## α-quartz GeO2 (P3121), (10-11) surface, 6.9 Å film
r2SCAN results
ionization potential (IP): 7.99 eV

## Ti₄SiC₂Sb (P6̄m2, no. 187)
vdW-DF results
near-Fermi-level density of states (DOS, window half-width ≈ 0.2 eV): 0.535 states/eV per atom